DFT results

crystal; system; theory; remark; binding energy of the two layers [J/m²]
SnSSe; isolated sheet, 2L, θ = 180°, S atop S; r2SCAN+D3(BJ); -; 0.270
InS; sheet, two layers, parallel, S over In; MACE-MPA-0+D3(BJ) (machine-learned potential); -; 0.312
InGaS2; isolated sheet, double layer, interlayer rotation 180°, S at the Ga top site; PET-MAD-S 1.6+D3(BJ) (machine-learned potential); -; 0.306
GeBi2SeTe3; sheet, two layers, parallel, Se over Te; HSE03; doubtful: it includes the strain energy of another functional's geometry; -0.030
SnS2 (tin(IV) sulfide); isolated sheet, 2L, θ = 180°, S atop S; MACE-MPA-0+D3(BJ) (machine-learned potential); -; 0.207
MoSSe; isolated sheet, untwisted bilayer, Se facing a hollow of the other layer; PBE+D3(BJ); -; 0.530
BiSbSe3; isolated sheet, double layer, interlayer rotation 180°, Se at the Sb top site; PET-OMat-S+D3(BJ) (machine-learned potential); -; 0.341
GaS (gallium(II) sulfide); isolated sheet, 180°-twisted bilayer with S in the hollow position; PBE+D3(BJ); -; 0.278
WSSe; isolated sheet, parallel-stacked bilayer, S on top of Se; SevenNet-0+D3(BJ) (machine-learned potential); -; 0.442
ScSbSeTe2; isolated sheet, double layer, interlayer rotation 180°, Te at the Se top site; PBE+D3(BJ); -; 0.434
PtSSe; sheet, two layers, turned 180°, Se over S; PET-OMat-S+D3(BJ) (machine-learned potential); -; 0.303
MoSe2 (molybdenum diselenide); isolated sheet, double layer, interlayer rotation 180°, Se at the Mo top site; DFT-LDA; -; 0.225
MoTe2 (molybdenum ditelluride); isolated sheet, double layer, interlayer rotation 180°, Te at the Mo top site; DFT-LDA; -; 0.249
InTe; sheet, two layers, parallel, Te over Te; PBE+D3(BJ); -; 0.174
LaLuGeI2; isolated sheet, parallel bilayer, I-on-I stacking; PET-OMAD-S+D3(BJ) (machine-learned potential); -; 0.312
MoS2; sheet, two layers, turned 180°, S over S; PBE+D3(BJ); -; 0.339
SbBiSeTe2; isolated sheet, parallel-stacked bilayer, Te on top of Se; r2SCAN+rVV10; -; 0.295
CdF2 (cadmium(II) fluoride); isolated sheet, 2L, θ = 180°, F atop F; PET-MAD-S 1.6+D3(BJ) (machine-learned potential); -; 0.111
PbCl2 (lead dichloride); isolated sheet, parallel-stacked bilayer, Cl on top of Pb; rev-vdW-DF2; -; 0.177
BiSbSe2Te; isolated sheet, 2L, θ = 180°, Se atop Se; PET-MAD-S 1.6+D3(BJ) (machine-learned potential); -; 0.175
ScGaS3; isolated sheet, parallel bilayer, S-on-S stacking; DFT-LDA; -; 0.125
GeSSe; isolated sheet, parallel-stacked bilayer, S on top of Se; PET-OMat-S+D3(BJ) (machine-learned potential); -; 0.211
InSe (indium monoselenide); isolated sheet, 2L, θ = 180°, Se atop Se; r2SCAN+rVV10; -; 0.133
InGaSSe; isolated sheet, parallel-stacked bilayer, Se on top of Ga; PBE+D3(BJ); -; 0.286
SbNbC2; isolated sheet, double layer, interlayer rotation 180°, Sb at the C top site; DFT-LDA; -; 0.108
Tl2O (thallous oxide); isolated sheet, parallel-stacked bilayer, Tl on top of O; PBE+D3(BJ); -; 0.378
InGaSTe; isolated sheet, double layer, interlayer rotation 180°, S at the Te top site; PET-OMat-S+D3(BJ) (machine-learned potential); -; 0.188
ZrS2; sheet, two layers, turned 180°, S over S; PET-OMat-S+D3(BJ) (machine-learned potential); -; 0.253
MgI2 (magnesium iodide); isolated sheet, two stacked monolayers, same orientation, iodine above deeper-lying iodine; PBE+D3(BJ); -; 0.209
WS2 (tungsten disulphide); isolated sheet, 2L, θ = 180°, S atop S; PBE+D3(BJ); -; 0.366
MnBi2Te4; sheet, two layers, parallel, Te over Te; PET-OMat-S+D3(BJ) (machine-learned potential); -; 0.213
Zn2PBr; isolated sheet, double layer, interlayer rotation 180°, Br at the Zn top site; PET-OMat-S+D3(BJ) (machine-learned potential); -; 0.280